intermetallic EuBi₃ (P4/mmm), (001)-plane biaxial strain: +1.5%, cell clamped out of plane
functional: AM05+U
net moment: 0.00 μB per atom

magnesium mercury zinc telluride (MgHgZnTe₃) (P3m1), biaxial ε∥ = -1.5%, (0001) plane
functional: PBE
volume: 32.9 Å³ per atom

Al₅As₆Ga₂InSb₂ (Pm), under uniaxial strain of +2% in the [010] direction, other dimensions fixed
functional: HSEsol
calculated smallest direct gap: 1.331 eV

ordered FeSn₀.₂₅Si₀.₇₅ (R3), uniaxially strained by -0.5% along [0001]
functional: PBE
density of states within about 0.2 eV of the Fermi level: 0.840 states/eV per atom
spin polarisation near the Fermi level: -74.13 %
largest spin moment on one atom: 1.502 μB
energy relative to the unstrained cell: 0.285 meV/atom
uniaxial stress, positive in tension: -1.191 GPa

rhombohedral Al4C3 (R-3m)
functional: HSE06
calculated smallest direct gap: 2.938 eV

intermetallic ThGa (Pnma), uniaxially strained by +1.5% along [001]
functional: r2SCAN
density of states within about 0.4 eV of the Fermi level: 0.826 states/eV per atom
energy relative to the unstrained cell: 1.985 meV/atom
uniaxial stress, positive in tension: 1.755 GPa

ordered Sc₀.₅In₀.₅N (P4/mmm), uniaxially strained by -1% along [001]
functional: LDA
volume: 11.5 Å³ per atom

intermetallic FeCoPd₂ (Fm3̄m)
functional: PBEsol
remark: doubtful
net moment: 1.39 μB per atom

intermetallic CoAl₂ (P3̄m1)
functional: PET-OMat-S (machine-learned potential)
shear modulus (Hill average): 51.22 GPa
Young's modulus (Hill average): 133.9 GPa
elastic constant C11: 179.9 GPa
elastic constant C12: 102.8 GPa
elastic constant C13: 52.02 GPa
elastic constant C33: 272.5 GPa

scandium thallium phosphide (Sc₂TlP₃) (P6̄m2)
functional: MACE-MPA-0 (machine-learned potential)
remark: without LO-TO splitting
top optical phonon: 297 cm⁻¹

potassium zinc oxide (K₂Zn₆O₇) (P4₂/mnm), (100)-plane biaxial strain: +1.5%, cell clamped out of plane
functional: PBEsol
remark: doubtful
hole mass (harmonic mean over directions): 1.083 m_e

Al₃AsPSb (P3m1)
functional: MS2
calculated band gap: 0.91 eV